Simulation summary

According to GGA-PBEsol, Ag₄NiCo [P4/mmm, #123] has a volume of 14.6 Å³ per atom.
According to r²SCAN, La2AsSe [Pmmn] has a volume of 29.1 Å³ per atom.